Ba6Ga2NF (Fm-3m) by r2SCAN+rVV10 -> Im ε_inter at ħω = 0.5 eV 28, Im ε_inter at ħω = 0.75 eV 12, Im ε_inter at ħω = 1 eV 11, Im ε_inter at ħω = 1.25 eV 11, Im ε_inter at ħω = 1.5 eV 11, Im ε_inter at ħω = 2 eV 9.8
orthorhombic Ca3RhAg (Fmmm, No. 69) by DFT (r2SCAN) -> Im ε_inter at ħω = 3 eV 5.5, Im ε_inter at ħω = 5 eV 3.9
tetragonal Ni6GeAs (P4/mmm, No. 123) by DFT (r2SCAN) -> Im ε_inter at ħω = 3 eV 9.4, Im ε_inter at ħω = 5 eV 9.5
Mn7SnN2 (P4/mmm) by DFT (r2SCAN) -> Im ε_inter at ħω = 3 eV 12, Im ε_inter at ħω = 5 eV 8.4
orthorhombic Y3NiGa10 (Pmmm, No. 47) by DFT (r2SCAN) -> Im ε_inter at ħω = 0.5 eV 37, Im ε_inter at ħω = 0.75 eV 31, Im ε_inter at ħω = 1 eV 37, Im ε_inter at ħω = 1.25 eV 29, Im ε_inter at ħω = 1.5 eV 29, Im ε_inter at ħω = 2 eV 26
orthorhombic La3SnSb (Cmmm, No. 65) by r2SCAN+rVV10 -> Im ε_inter at ħω = 0.5 eV 59, Im ε_inter at ħω = 0.75 eV 31, Im ε_inter at ħω = 1 eV 19, Im ε_inter at ħω = 1.25 eV 16, Im ε_inter at ħω = 1.5 eV 17, Im ε_inter at ħω = 2 eV 15
Zr2In9 (P-3m1) by DFT (r2SCAN) -> Im ε_inter at ħω = 3 eV 17, Im ε_inter at ħω = 5 eV 7.8
orthorhombic YRuSi (Pnma, No. 62) by DFT (r2SCAN) -> Im ε_inter at ħω = 0.5 eV 43, Im ε_inter at ħω = 0.75 eV 30, Im ε_inter at ħω = 1 eV 24, Im ε_inter at ħω = 1.25 eV 23, Im ε_inter at ħω = 1.5 eV 19, Im ε_inter at ħω = 2 eV 18
Ba3Ge2Sb2 (Immm) by r2SCAN+rVV10 -> Im ε_inter at ħω = 0.5 eV 15, Im ε_inter at ħω = 0.75 eV 17, Im ε_inter at ħω = 1 eV 17, Im ε_inter at ħω = 1.25 eV 13, Im ε_inter at ħω = 1.5 eV 11, Im ε_inter at ħω = 2 eV 7.2
rhombohedral Mg2Hf2Rh3 (R-3m, No. 166) by DFT (r2SCAN) -> Im ε_inter at ħω = 3 eV 8.5, Im ε_inter at ħω = 5 eV 11
orthorhombic YZn2Ge2 (Cmcm, No. 63) by DFT (r2SCAN) -> Im ε_inter at ħω = 3 eV 18, Im ε_inter at ħω = 5 eV 7.6
cubic CoRh3 (Pm-3m, No. 221) by DFT (r2SCAN) -> Im ε_inter at ħω = 0.5 eV 135, Im ε_inter at ħω = 0.75 eV 85, Im ε_inter at ħω = 1 eV 84, Im ε_inter at ħω = 1.25 eV 56, Im ε_inter at ħω = 1.5 eV 45, Im ε_inter at ħω = 2 eV 29